Crystal	System	Theory	Remark	(-1/-2) charge transition level above the VBM of 4H-SiC [eV]	Thermodynamic charge-transition level ε(-1/-2) below the conduction-band minimum of 4H-SiC [eV]	Thermodynamic charge-state transition energy (-1/-2) measured from the valence band top of amorphous SiO<sub>2</sub> [eV]	Depth of the (-1/-2) defect level below the conduction band edge of amorphous SiO<sub>2</sub> [eV]
interstitial C near the interface of SiO2 on the polar faces of 4H-SiC	0.6 Å into the amorphous SiO2 from interface 2, the C face, (000-1), of 4H-SiC against SiO2, bonded to 1 C + 2 O at charge +2, bonded to 1 C + 1 H + 1 O + 1 Si at charge -2	HSE06 hybrid DFT	one site in one model; one charge is only metastable; includes a wider rearrangement of the stack; the defect moves or rebonds away from this site; this method missed its lab check	3.67	-0.54	5.99	1.48